First-principles data

Rh (Fm-3m), C-O pair (interstitial C and interstitial O), 108-site supercell, 4.15 Å apart, sharing no host neighbours, C beside 6 Rh, O beside 4 Rh by PBEsol on rescaled r²SCAN geometries (remark: not checked against measurements; may not be converged with the cell's size) → E_b (positive if bound) 0.025 eV